We ran HSE on the (10-10) surface of Sc2Rh4ZnSn [R-3m] (5.1 Å film) (remark: doubtful: it includes the strain energy of another functional's geometry) and found that its specific surface energy is 1.96 J/m2.
When the (100) face of tetragonal YZrAs [P4/nmm] (film 10.2 angstroms in thickness) is calculated with PET-OMAD-S (machine-learned potential), the specific surface energy is 1.41 J/m2.
When the (110) face of tetragonal Ir₃PtAl₄ [P4/mmm] (film 4.1 angstroms in thickness) is calculated with r²SCAN+SOC (remark: doubtful: it includes the strain energy of another functional's geometry), the specific surface energy is 2.27 J/m2.
When the (010) surface of Cu2AsSe2S [Cmc21] (11.0 Å film) is calculated with HSE (remark: doubtful: it includes the strain energy of another functional's geometry), the specific surface energy is 0.08 J/m2.